Calculated properties

According to r2SCAN+rVV10, C₂H₄ adsorbed on fluorinated β-Ga₂O₃(010) with 2.9 terminal and 8.7 bridging F per nm² (intact molecule, surface coverage 0.73 nm^-2) (remark: the surface is metastable, as it has a lower form; a bond of the surface opens) has a min. d(C–Ga), adsorbate C to surface Ga of 2.28 Å, a largest C-C bond length change upon adsorption of 0.032 Å and a largest C-H bond length change, adsorbed minus free molecule of 0.006 Å.

At the r2SCAN+rVV10 level, CO adsorbed on amorphous InGaZnO4 with 6.9 OH per nm² (coverage 0.86 per nm², intact) (remark: one small patch, and a learned potential made the glass; the surface is metastable, as it has a lower form; at best metastable, as a reacted form is lower in r2SCAN+rVV10; a bond of the surface opens) shows a min. d(C–Ga), adsorbate C to surface Ga of 2.00 Å, a min. d(C–O), adsorbate C to surface O of 1.36 Å and a largest C-O bond length change, adsorbed minus free molecule of 0.076 Å.